insertion SiCl$_{4}$(g) + SiHCl(g) → SiHCl$_{2}$SiCl$_{3}$(g) by r2SCAN-D4//ωB97X-D3(BJ) (remark: the same calculation in ωB97M-V missed its lab check on activation energies) → activation enthalpy at 298 K (from separated reactants, singlet path) -2.5 kJ/mol
gas-phase reaction MoO2(acac)2 + SiH(NH2)3 → MoH(O)(OSi(NH2)3)(acac)2, second reactant: a molecular model of a hydride on nitride; surface modeled: silicon nitride; acac: acetylacetonate by ωB97M-V//ωB97X-D3(BJ) (remark: not checked against measurements) → activation enthalpy at 298 K (from separated reactants, singlet path) 82.0 kJ/mol